BLYP predicts that IrRb2Cl2Br4 [I4/mmm, no. 139] (on the lattice of Cs2IrCl2Br4) has a computed band gap of 0.00 eV.
PBEsol predicts that Sn<sub>2</sub>CdZnCu<sub>4</sub>S<sub>8</sub> [C2] (biaxial ε<sub>∥</sub> = -1%, (001) plane) (remark: doubtful: the gap is so narrow that the bands may be crossed or inverted) has a computed band gap of 0.06 eV.
PBEsol predicts that Li3BiSe4 [Cmmm] has a computed band gap of 0.00 eV.
HSE12s gives Sn<sub>3</sub>Zr<sub>2</sub>S<sub>4</sub>Se<sub>6</sub> [P3m1] a computed band gap of 1.01 eV.
r2SCAN predicts that GaCuAu<sub>2</sub> [P4/mmm] has a computed band gap of 0.00 eV.
HSE06 gives LiP<sub>3</sub>O<sub>8</sub> [C2/m] (same cell size and shape as LiAs<sub>3</sub>O<sub>8</sub>) a computed band gap of 4.31 eV.
DD-r²SCANH predicts that Nb2Co2SiGe [P-4m2] (+2.4% uniaxial strain along [001]) has a computed band gap of 1.34 eV.
r2SCAN gives InAlZnS<sub>2</sub>Te<sub>2</sub> [C2] a computed band gap of 1.39 eV.
r²SCAN+D3(BJ) gives C<sub>14</sub>H<sub>16</sub>Cl<sub>2</sub>N<sub>2</sub>O<sub>6</sub> [P-1] (pressure: 2 GPa) a computed band gap of 1.59 eV.
PBEsol+DMFT predicts that Mn<sub>2</sub>CaP<sub>2</sub> [I4/mmm] (biaxial ε<sub>∥</sub> = -0.5%, (001) plane) has a computed band gap of 0.00 eV.
r²SCAN+D3(BJ) gives Cd<sub>3</sub>Ru<sub>2</sub>Y [P6/mmm] (pressure: 15 GPa) a computed band gap of 0.00 eV.
HSE03 predicts that Sn<sub>2</sub>InPd<sub>8</sub> [C2/m] has a computed band gap of 0.00 eV.
PBEsol gives L12 Ir<sub>3</sub>V (pressure: 2 GPa) a computed band gap of 0.00 eV.
HISS gives Cd<sub>8</sub>IrCu<sub>3</sub> [Pm-3m] a computed band gap of 0.00 eV.
LDA predicts that CoCu3 [Pm-3m] (spins parallel) has a computed band gap of 0.00 eV.
BEEF-vdW predicts that HgLi<sub>2</sub>GeS<sub>2</sub>Se<sub>2</sub> [Fmm2] has a computed band gap of 1.12 eV.